Computed values

Crystal  Space group  Case  Functional  Result  observed
SrCuSb2O5  P-31m  -  r²SCAN  ρ$_{calc}$ 5.48 g/cm^3; energy relative to competing phases 156 meV/atom; cohesive energy of the solid 4.44 eV atom⁻¹; density of states at the Fermi level 0.11 per eV per atom  -
Ag2 At4 Cd1  I$\bar{4}$2m  -  r2SCAN+rVV10  average volume per atom 39.3 Å³ per atom  -
Fe1 Sb2  Pnnm  -  r²SCAN  formation energy 0.08 eV atom⁻¹  formation enthalpy -15.1 kJ/mol (298 K)
L12 Mn$_{3}$Sb  Pm$\bar{3}$m  double counting: fixed, bands: pbesol, kelvin: 600  PBEsol+DMFT at 600 K with a fixed double counting  relative DMFT spectral weight of the magnetic ions at the poorer gap edge (taken as 0 for no gap or a gap set by a wide band) 0.00 %; average long-lived magnetic moment of the Mn atoms from DMFT 3.43 μ_B  -
As12 Ba3 Co4 Fe8 K3  Cmmm  -  r²SCAN  calculated energy band gap 0.00 eV  -
B2 Fe2 Th1  I4/mmm  -  r²SCAN  shear modulus of elasticity 88 GPa; E 224 GPa  -
Al1 B1 Be1 N2 O1  R3m  -  r²SCAN  average volume per atom 7.1 Å³ per atom  -
Ir1 Mn1 Ti2  P4/mmm  -  r2SCAN+DMFT at 600 K with a fixed double counting, paramagnetic  DMFT-calculated electronic gap of the paramagnet 0.0 eV; ratio of the DMFT effective mass to the band mass 1.10; DMFT-calculated electronic heat capacity coefficient per f.u. 1.4 mJ/(mol K²); largest equal-time local moment along one axis in DMFT 1.67 μ_B; long-time μ$_{loc}$ (DMFT) 0.08 μ_B  -